Calculated properties

r2SCAN with HSE06 band edges gives vanadium on the La site in LaV₂O₆(IO₃) (space group #57) (remark: further charges may be stable) a unpaired electrons (charge +3) of 1, a unpaired electrons (charge +2) of 0.00, a unpaired electrons (charge +1) of 1 and a unpaired electrons (charge 0) of 2.
r2SCAN+rVV10 with HSE06 band edges predicts that Al replacing Sb (Al_{Sb}) in Sb₂S₃ (space group #2) (site 2i at 0.42 0.7 0.66) (remark: further charges may be stable) has a unpaired electrons (charge 0) of 0.00, a unpaired electrons (charge -1) of 1 and a unpaired electrons (charge -2) of 0.00.
r2SCAN with HSE06 band edges gives C replacing N (C_{N}) in orthorhombic ZnGeN₂ (site 4a at 0.1 0.14 0.39) a unpaired electrons (charge +3) of 0.00, a unpaired electrons (charge +1) of 0.00, a unpaired electrons (charge 0) of 1 and a unpaired electrons (charge -1) of 0.00.
r2SCAN+rVV10 with HSE06 band edges gives interstitial Sb in ScSbSe3 (space group R3m) (remark: further charges may be stable) a unpaired electrons (charge +3) of 0.00, a unpaired electrons (charge -1) of 0.00 and a unpaired electrons (charge -2) of 1.